* baddeleyite (ZrO2), Si_Zr-V_O associate, charge +1, spin 1/2, on the O site with 3 Zr at a mean 2.09 Å, about C1 symmetry, nucleus: O with 4 Zr at 2.12 to 2.34 Å, 2.12 Å from the atom with the most spin: HSE06 (remark: this charge is never the stable one) p contribution to the site's PAW-sphere spin magnetisation 0.006 electrons
* beta-Ga2O3 (space group C2/m), point defect Pb_Ga, charge 0, spin 1/2, on the Ga site with 6 O at a mean 2.00 Å, about Cs symmetry, nucleus: O with 2 Ga at 1.81 Å and 1 Pb at 2.19 Å, 2.19 Å from the atom with the most spin: HSE06 (remark: this charge is never the stable one) p contribution to the site's PAW-sphere spin magnetisation 0.080 electrons
* zircon (ZrSiO4), P_Si-V_O associate, charge 0, spin 1/2, about Cs symmetry, nucleus: O with 1 P at 1.63 Å and 2 Zr at 2.16 to 2.25 Å, 4.31 Å from the atom with the most spin, mean of 2 alike: HSE06 p contribution to the site's PAW-sphere spin magnetisation 0.014 electrons
* cubic Y2O3 (space group Ia-3), Ca on Y's site next to Ge on Y's site, charge +2, spin 1, on the Y site with 6 O at a mean 2.28 Å and the Y site with 6 O at a mean 2.28 Å, about C1 symmetry, nucleus: O with 3 Y at 2.25 to 2.35 Å, 4.65 Å from the atom with the most spin: HSE06 p contribution to the site's PAW-sphere spin magnetisation 0.664 electrons
* α-Al2O3 (space group R-3c), Ca on Al's site next to interstitial Cu, charge -1, spin 1/2, about C3 symmetry, nucleus: O with 4 Al at 1.85 to 1.99 Å, 3.45 Å from the atom with the most spin, mean of 3 alike: HSE06 (remark: this charge is never the stable one) p contribution to the site's PAW-sphere spin magnetisation 0.001 electrons
* HfSiO4 (space group I41/amd), vanadium (V, which isn't a vacancy) on Hf's site, charge -2, spin 3/2, about C2v symmetry, nucleus: O with 1 Si at 1.59 Å and 1 Hf at 2.00 Å, 2.74 Å from the atom with the most spin, mean of 2 alike: HSE06 p contribution to the site's PAW-sphere spin magnetisation 0.007 electrons
* HfO2 (space group Pca21), C on O's site next to C on O's site, charge -1, spin 1/2, on the O site with 4 Hf at a mean 2.18 Å and the O site with 4 Hf at a mean 2.18 Å, about C1 symmetry, nucleus: O with 4 Hf at 2.12 to 2.22 Å, 2.83 Å from the atom with the most spin: HSE06 (remark: the electron may be partly the host's own) p contribution to the site's PAW-sphere spin magnetisation 0.006 electrons
* w-AlN, Li_Al-O_N associate, charge +1, spin 1, about Cs symmetry, nucleus: N with 4 Al at 1.88 to 1.90 Å, 2.93 Å from the atom with the most spin, mean of 2 alike: HSE06 p contribution to the site's PAW-sphere spin magnetisation 0.030 electrons
* wurtzite GaN, Fe_Ga-P_N associate, charge -1, spin 2, about Cs symmetry, nucleus: N with 4 Ga at 1.95 to 1.98 Å, 2.79 Å from the atom with the most spin: HSE06 p contribution to the site's PAW-sphere spin magnetisation 0.014 electrons
* quartz-type GeO2, V_Ge-V_O associate, charge +1, spin 1/2, about C1 symmetry, nucleus: O with 2 Ge at 1.74 to 1.75 Å, 2.87 Å from the atom with the most spin: HSE06 p contribution to the site's PAW-sphere spin magnetisation 0.011 electrons
* wurtzite ZnO (space group P6_3mc), Ga_Zn-N_O associate, charge +1, spin 1/2, about Cs symmetry, nucleus: O with 4 Zn at 1.97 to 1.99 Å, 3.13 Å from the atom with the most spin, mean of 2 alike: HSE06 p contribution to the site's PAW-sphere spin magnetisation 0.034 electrons
* bixbyite In2O3, Ga_In-O_i associate, charge +1, spin 1/2, on the In site with 6 O at a mean 2.19 Å, about C1 symmetry, nucleus: O with 1 O at 1.32 Å and 2 In at 2.23 Å, 1.32 Å from the atom with the most spin: HSE06 p contribution to the site's PAW-sphere spin magnetisation 0.297 electrons